Computed values

| Formula | System | Functional | Bond order (Wiberg) of the Ge–Si linkage to the departing fragment | IAO atomic charge at the Ge centre [e] | Leaving-silicon IAO charge [e] |
|---|---|---|---|---|---|
| first saddle point along the Ge–Si bond-breaking path for GeH2(SiH3)-SiH3 (SiGe cluster model) + F⁻ in water | 1 further explicit water, etchant at 1 mol/L, direct path with no adduct; at this point: Ge-F forms, Ge-O forms and Ge-Si breaks | ωB97M-V/SMD//B3LYP-D4 | 0.03 | 0.70 | -0.29 |
| first intermediate for Ge-Si bond breaking with aqueous HF2⁻ as the etching species (SiGe represented by the Ge(OH)F2-SiH3 cluster) | 3 further explicit waters, etchant at 1 mol/L, associative path; at this point: adduct | ωB97M-V/SMD//B3LYP-D4 | 0.91 | 1.41 | 0.43 |
| initial TS of Ge–Si bond oxidation in GeH2(OH)–SiH3 (SiGe cluster model) by H2SO5 in aqueous solution | 3 further explicit waters, etchant at 1 mol/L, its parts already together, multistep oxidation; at this point: Si-O forms and 2 H transfers | ωB97M-V/SMD//B3LYP-D4 | 0.94 | 0.59 | 0.55 |
| first intermediate in the aqueous oxidation of the Ge-Si bond of Ge(OH)3-SiH3 (a cluster model of SiGe) by H2O2 with HF | 3 further explicit waters, etchant at 1 mol/L, its parts already together, multistep oxidation; at this point: with the bond whole | ωB97M-V/SMD//B3LYP-D4 | 0.47 | 0.99 | 0.86 |